Within DFT-LDA, Al_Pb in Mg2Pb (space group No. 225) (12.5% Al) is found to have a density of states N(E) averaged over approximately EF ± 0.4 eV of 0.166 states/eV per atom.